Computed values

Q: What does transition-state theory on r2SCAN+rVV10 give for the reaction C4H12NSi* → CH3* + C3H9NSi* at a full inhibitor layer of bis(dimethylamino)dimethylsilane (bound by SiMe2(NMe2)2 → SiC4H12N* + C2H6N*; 1.3 per nm²) on clean (110) surface of tungsten (cell footprint 1.48 nm²) (remark: this method missed its lab check on layers' densities and losses; with estimated vibrations)?
A: The Arrhenius activation energy Ea,f of the forward step, T = 250 °C is 0.73 eV, the log10 A_fwd (pre-exponential in s⁻¹, T = 250 °C) is 12.9, the log10 of the forward rate constant in s⁻¹ at 250 °C is 5.9 and the log10(forward TOF / s⁻¹) at 250 °C, without the back reaction is 5.9.

Q: What does optB88-vdW//r2SCAN+rVV10 give for the reaction HfCp(NMe2)3 → Hf(C5H5)(NMe2)2* + NMe2* (HfCp(NMe2)3 = (cyclopentadienyl)tris(dimethylamido)hafnium) at a full inhibitor layer of thiophene (bound by thiophene → C4H3S* + ½ H2; 4.7 per nm²), less one molecule per cell, on clean (111) surface of copper (cell footprint 1.48 nm²) (remark: not checked against measurements; a surface atom is drawn up, over an unknown barrier; the inhibitors move aside, over an unknown barrier)?
A: The reaction energy with the products still adsorbed, referenced to the separated reactants is 0.80 eV.